When a C atom (bonded to 3 H and C; 2.1 Å above the adsorbate-free surface's top heavy atom; one of 2 alike) of intact adsorbed GaEt3 on pristine ($\bar{1}$11) facet of m-ZrO$_2$ (coverage = 0.75/nm2) is calculated with r2SCAN ΔSCF on r2SCAN+rVV10 geometries (remark: not checked against measurements), the ΔE$_B$(C 1s) relative to C bound to 3 H and C in the free Ga(C2H5)3 molecule is -1.15 eV, the initial-state part of the C 1s shift (relative to C bonded to 3 H and C in gaseous GaEt3) is 0.07 eV and the final-state (screening) part of the C 1s shift relative to C bonded to 3 H and C in gaseous GaEt3 is -1.22 eV.
When a C atom (bonded to 3 H and N; one of 4 alike) of intact adsorbed SiMe2(NMe2)2 on uncovered (0001) face of cobalt (coverage = 1.19/nm2) is calculated with PBEsol ΔSCF on r2SCAN+rVV10 geometries (remark: not checked against measurements; the hole is probably overscreened in this small cell), the work-function-corrected C 1s BE shift (adsorbate-free surface Φ added) relative to C bonded to 3 H and N in gas-phase Me2Si(NMe2)2 is -0.21 eV.
We ran HSE06 ΔSCF on a C atom (bonded to 1 H at 1.09 Å and 3 Si at 1.87 to 1.88 Å; bonded to the added H; 3.4 Å into the 4H-SiC from the interface at the C face (000-1) of 4H-SiC) at interstitial H (charge +1; 2.3 Å into the 4H-SiC from the interface at the C face (000-1) of 4H-SiC) in a stack of 4H-SiC substrate with its polar faces covered by nitrided SiO$_2$ (remark: atoms' shifts narrowly missed their lab check; one small model of the interface) and found that its C 1s binding energy minus its average over interior sites of the 4H-SiC without the defect is 0.67 eV.
We ran RPBE ΔSCF on r2SCAN+rVV10 geometries on a C atom (in C4H10AlO; bonded to 3 H and Al) of the adsorbed product of the step AlMe2(OiPr) → AlMe(OiPr)* + Me* on uncovered (111) face of iridium (coverage = 0.98/nm2) (remark: not checked against measurements; the product may have lower forms) and found that its ΔBE (C 1s, adsorbate-free surface WF added) vs. C bonded to 3 H and Al in the gas-phase DMAI monomer, AlMe2(OiPr) is -1.05 eV.
When a C atom (in C4H10AlO2; bonded to 3 H and C; one of 2 alike) of the adsorbed product of the step O-AlMe(OiPr)* + H2O2 → O-Al(OMe)(OiPr)* + H2O (earlier: AlMe2(OiPr) monomer binds at O-H and loses Me as CH4) on hydroxylated α-Al2O3(0001), with 15.3 bridging OH per nm² (coverage 0.73 per nm²) is calculated with r2SCAN ΔSCF on r2SCAN+rVV10 geometries (remark: not checked against measurements; the product may have lower forms), the ΔE$_B$(C 1s) vs. C bonded to 3 H and C in AlMe2(OiPr)(g) is -1.41 eV, the initial-state part of the C 1s shift (relative to C bonded to 3 H and C in gaseous AlMe2(OiPr)) is -0.72 eV and the core-hole screening contribution to the C 1s shift relative to C bonded to 3 H and C in gaseous dimethylaluminium isopropoxide is -0.69 eV.
When a C atom (bonded to H and 2 C, and to Ti of the surface; one of 4 alike) of intact adsorbed HfCp(NMe2)3 on bare C54-phase TiSi$_2$(001) (coverage = 0.64/nm2) is calculated with RPBE ΔSCF on r2SCAN+rVV10 geometries (remark: not checked against measurements; the thin slab distorts; the surface is metastable, as it has a lower form; partly dissociated, with a bond stretched by over 18%; at best metastable, as a reacted form is lower), the core-level C 1s binding-energy shift (relative to C bonded to H, 2 C and Hf in gaseous HfCp(NMe2)3, after adding the adsorbate-free surface's work function) is -1.66 eV.
We ran PBEsol ΔSCF on r2SCAN+rVV10 geometries on a C atom (in C4F5; bonded to 2 F and C, and to Ga of the surface) of reacted hexafluorobutadiene (split into F (on Ga) and C4F5 (on Ga and O)) on bare β-Ga$_2$O$_3$ (010) surface (coverage = 0.73/nm2) (remark: not checked against measurements; the surface is metastable, as it has a lower form; other products may be lower) and found that its C 1s CLS vs. the C site with 2 F and one C as bonded neighbors in gas-phase C$_4$F$_6$ is -2.05 eV.
When a C atom (in C4H10AlO; bonded to 3 H and C; one of 2 alike) of the adsorbed product of the step O-H* + AlMe2(OiPr) → O-AlMe(OiPr)* + CH4 on hydroxylated hexagonal (wurtzite) ZnO(10$\bar{1}$0) with terminal OH at 3.0, bridging OH at 3.0 and H$_2$O at 3.0 per nm² (coverage = 0.75/nm2) is calculated with r2SCAN ΔSCF on r2SCAN+rVV10 geometries (remark: not checked against measurements; the product may have lower forms), the ΔE$_B$(C 1s) vs. C bonded to 3 H and C in AlMe2(OiPr)(g) is -0.96 eV, the initial-state part of the C 1s shift (relative to C bonded to 3 H and C in gaseous AlMe2(OiPr)) is 0.12 eV and the core-hole screening contribution to the C 1s shift relative to C bonded to 3 H and C in gaseous dimethylaluminium isopropoxide is -1.08 eV.
We ran PBEsol ΔSCF on r2SCAN+rVV10 geometries on a C atom (in C2H6Si; bonded to 3 H and Si) of reacted SiMe3Cl (split into C2H6Si (on Ta), CH3 (on Ta) and Cl (on Ta)) on bare θ-TaN(0001), ending in Ta (coverage = 1.12/nm2) (remark: not checked against measurements; the surface is metastable, as it has a lower form; other products may be lower) and found that its C 1s CLS (reference: C bonded to 3 H and Si in gaseous SiMe3Cl, adsorbate-free surface WF added) is -0.90 eV.
When a C atom (in C12H30HfN3; bonded to 3 H and C; one of 6 alike) of the adsorbed product of the step O-H* + Hf(NEt2)4 → O-Hf(NEt2)3* + HNEt2 on (101)-oriented α-cristobalite SiO$_2$ with a single-silanol surface concentration of 4.9 × 10¹⁴ cm⁻² (coverage = 0.61/nm2) is calculated with PBEsol ΔSCF on r2SCAN+rVV10 geometries (remark: not checked against measurements; the product may have lower forms), the core-level C 1s binding-energy shift (relative to C bonded to 3 H and C in gaseous Hf(NEt2)4) is -0.19 eV.
When a C atom (in a molecule with no bond to the surface; bonded to 3 H and C; one of 4 alike) of intact adsorbed SiH3(NiPr2) on uncovered (111) face of rhodium (coverage = 1.01/nm2) is calculated with r2SCAN ΔSCF on r2SCAN+rVV10 geometries (remark: not checked against measurements; at best metastable, as a reacted form is lower), the work-function-corrected C 1s BE shift (adsorbate-free surface Φ added) relative to C bonded to 3 H and C in gas-phase SiH$_3$(NiPr$_2$) is -1.15 eV, the ΔBE_initial(C 1s) vs C bonded to 3 H and C in gas-phase SiH$_3$(NiPr$_2$) (adsorbate-free surface WF added) is 0.88 eV and the final-state contribution ΔE$_{final}$ to the C 1s BE shift from C bonded to 3 H and C in gaseous SiH$_3$(NiPr$_2$) (vacuum-referenced by adding the adsorbate-free surface's work function) is -2.03 eV.
We ran HSE06 ΔSCF on r2SCAN+rVV10 geometries on a C atom (in C3H9Si; bonded to 3 H and Si; one of 2 alike) of reacted SiMe3Cl (split into C3H9Si (on O and Y) and Cl (on Y)) on clean Y$_2$O$_3$(111) (bixbyite, space group Ia-3) (coverage = 0.52/nm2) (remark: not checked against measurements; other products may be lower) and found that its C 1s photoelectron line shift in binding energy, with C coordinated to 3 H and one Si in TMCS vapor set to zero is -1.24 eV.
When a C atom (in C2H5; bonded to 3 H and C; one of 2 alike) of reacted GaEt3 (split into C2H5Ga (on Pt) and 2 × C2H5 (on Pt)) on bare Pt(111) (coverage 0.94 per nm²) is calculated with r2SCAN ΔSCF on r2SCAN+rVV10 geometries (remark: not checked against measurements; other products may be lower), the C 1s core-level shift vs. C bonded to 3 H and C in gaseous TEGa (adsorbate-free surface work function added) is -0.86 eV, the initial-state part of the C 1s shift (relative to C bonded to 3 H and C in gaseous GaEt3, after adding the adsorbate-free surface's work function) is 1.36 eV and the final-state (screening) part of the C 1s shift (relative to C bonded to 3 H and C in gaseous GaEt3, after adding the adsorbate-free surface's work function) is -2.22 eV.
We ran r2SCAN ΔSCF on r2SCAN+rVV10 geometries on a C atom (in C4H9S; bonded to 2 H and 2 C; one of 2 alike) of reacted BuSH (split into C4H9S (on Si) and H (on Si)) on bare NiSi(010), in the setting Pnma, whose b is the shortest axis (coverage 0.89 per nm²) (remark: not checked against measurements; the thin slab distorts; the surface is metastable, as it has a lower form; other products may be lower; the hole is probably overscreened in this small cell) and found that its core-level C 1s binding-energy shift (relative to C bonded to 2 H and 2 C in gaseous BuSH, the higher in binding energy of 2 such, after adding the adsorbate-free surface's work function) is -0.97 eV, its initial-state part of the C 1s shift (relative to C bonded to 2 H and 2 C in gaseous BuSH, the higher in binding energy of 2 such, after adding the adsorbate-free surface's work function) is 0.51 eV and its final-state (screening) part of the C 1s shift (relative to C bonded to 2 H and 2 C in gaseous BuSH, the higher in binding energy of 2 such, after adding the adsorbate-free surface's work function) is -1.48 eV.
We ran HSE06 ΔSCF on r2SCAN+rVV10 geometries on a C atom (in C7H20NSi, which has no bond to the surface; bonded to 3 H and C; 4.3 Å above the adsorbate-free surface's top heavy atom) of reacted SiMe3(NEt2) (turned into C7H20NSi (with H from the slab, with no bond to the surface)) on hydroxylated anatase TiO$_2$(001) surface (4.7 terminal OH/nm²) (coverage = 0.78/nm2) (remark: not checked against measurements; the real surface's full reconstruction is left out; other products may be lower) and found that its core-level C 1s binding-energy shift (relative to C bonded to 3 H and C in gaseous SiMe3(NEt2)) is 1.51 eV.
We ran RPBE ΔSCF on r2SCAN+rVV10 geometries on a C atom (in CO; bonded to O, and to Cu of the surface) of the adsorbed product of the step CoCp(CO)2 → Co(C5H5)(CO)* + CO* on bare Cu(110) (coverage 0.93 per nm²) (remark: not checked against measurements; the product may have lower forms) and found that its C 1s binding energy plus the adsorbate-free surface's work function, minus the 1s binding energy of C bonded to O and Co in gas-phase CoCp(CO)2 is -2.34 eV.
When a C atom (in C7H11HfN; bonded to 3 H and N; one of 2 alike) of the adsorbed product of the step O-H* + O-Hf(C5H5)(NMe2)2* → (O)2Hf(C5H5)(NMe2)* + HNMe2 (earlier: HfCp(NMe2)3 binds at O-H and loses NMe2 as HNMe2) on hydroxylated monoclinic HfO$_2$(001) surface (7.6 bridging OH/nm²) (coverage = 0.95/nm2) is calculated with HSE06 ΔSCF on r2SCAN+rVV10 geometries (remark: not checked against measurements; the product may have lower forms), the XPS C 1s chemical shift referenced to C bonded to 3 H and one N in gaseous tris(dimethylamido)cyclopentadienylhafnium is -0.44 eV.
When a C atom (in C4H11NSi; bonded to 3 H and C; 1.7 Å above the adsorbate-free surface's top heavy atom) of reacted SiH3(NEt2) (split into C4H11NSi (on O and Ru) and 2 × H (on Ru)) on Ru(0001), with a quarter layer of O in hcp hollows (2×2) (coverage 0.99 per nm²) is calculated with r2SCAN ΔSCF on r2SCAN+rVV10 geometries (remark: not checked against measurements; other products may be lower), the core-level C 1s binding-energy shift (relative to C bonded to 3 H and C in gaseous SiH3(NEt2), after adding the adsorbate-free surface's work function) is -0.78 eV, the initial-state part of the C 1s shift (relative to C bonded to 3 H and C in gaseous SiH3(NEt2), after adding the adsorbate-free surface's work function) is 1.72 eV and the final-state (screening) part of the C 1s shift (relative to C bonded to 3 H and C in gaseous SiH3(NEt2), after adding the adsorbate-free surface's work function) is -2.50 eV.
When a C atom (in C5H5MgO3; bonded to H, O and 2 C; one of 2 alike) of the adsorbed product of the step O-Mg(C5H5)* + O3 → O-Mg(C5H5O3)* (earlier: MgCp2 binds at O-H and loses Cp as CpH) on hydroxylated MgO(111) surface with 13.1 bridging OH groups per nm² (coverage = 1.09/nm2) is calculated with HSE06 ΔSCF on r2SCAN+rVV10 geometries (remark: not checked against measurements; the product may have lower forms), the carbon 1s core-electron binding energy shift (ΔCEBE) relative to the C site bonded to H, 2 C and Mg in a free magnesocene molecule is -0.55 eV.
We ran PBEsol ΔSCF on r2SCAN+rVV10 geometries on a C atom (in C4H12NSi; bonded to 3 H and C; one of 2 alike) of the adsorbed product of the step SiH2(NEt2)2 → SiH2(NEt2)* + NEt2* on pristine p(2×2)-reconstructed Ge(100) with buckled dimers (coverage = 0.78/nm2) (remark: not checked against measurements; the product may have lower forms) and found that its C 1s chemical shift with respect to C bonded to 3 H and C in BDEAS vapor is -1.12 eV.
We ran r2SCAN ΔSCF on r2SCAN+rVV10 geometries on a C atom (in C3H7Cl2Si; bonded to 2 H and 2 C) of reacted Si(nPr)Cl3 (split into C3H7Cl2Si (on Cu and O) and Cl (on Cu)) on bare, unpassivated (111) Cu$_2$O (coverage = 0.81/nm2) (remark: not checked against measurements; another termination may be more stable; the surface is metastable, as it has a lower form; includes a rearrangement of the slab; other products may be lower) and found that its core-level C 1s binding-energy shift (relative to C bonded to 2 H and 2 C in gaseous Si(nPr)Cl3) is -0.60 eV, its initial-state part of the C 1s shift (relative to C bonded to 2 H and 2 C in gaseous Si(nPr)Cl3) is 0.76 eV and its final-state (screening) part of the C 1s shift (relative to C bonded to 2 H and 2 C in gaseous Si(nPr)Cl3) is -1.36 eV.
We ran PBEsol ΔSCF on r2SCAN+rVV10 geometries on a C atom (bonded to 3 H and Si, and to Al of the surface; one of 2 alike) of intact adsorbed SiMe3Cl on F/AlN(0001) at θ = 0.75 F per surface Al (coverage = 1.00/nm2) (remark: not checked against measurements; the slab has an unscreened polarization field; at best metastable, as a reacted form is lower; a bond of the surface opens) and found that its C 1s photoelectron line shift in binding energy, with C coordinated to 3 H and one Si in TMCS vapor set to zero is 0.60 eV.
We ran PBEsol ΔSCF on r2SCAN+rVV10 geometries on a C atom (in C5H5Co; bonded to H, 2 C and Co; one of 5 alike) of the adsorbed product of the step Co(C5H5)(CO)* → Co(C5H5)* + CO* (earlier: CoCp(CO)2 dissociates at its bond to CO) on bare W(110) (coverage 0.88 per nm²) (remark: not checked against measurements; the product may have lower forms) and found that its core-level C 1s binding-energy shift (relative to C bonded to H, 2 C and Co in gaseous CoCp(CO)2, after adding the adsorbate-free surface's work function) is -1.81 eV.
When a C atom (in C5H12CuNO; bonded to 3 H and N; one of 2 alike) of the adsorbed product of the step Si-H* + Cu(dmap)2 → Si-Cu(dmap)* + Hdmap (dmap = 1-dimethylamino-2-propoxo) on Si(100)-(2×1), with one H on each dimer atom (coverage 0.85 per nm²) is calculated with r2SCAN ΔSCF on r2SCAN+rVV10 geometries (remark: not checked against measurements; the product may have lower forms), the C 1s CLS relative to C coordinated to 4 H in an isolated CH$_4$ molecule is -0.20 eV, the initial-state component of the C 1s binding energy shift with respect to C coordinated by 4 H atoms in gaseous CH$_4$ is 2.01 eV and the core-hole screening part of the C 1s CLS relative to C coordinated to 4 H in an isolated CH$_4$ molecule is -2.21 eV.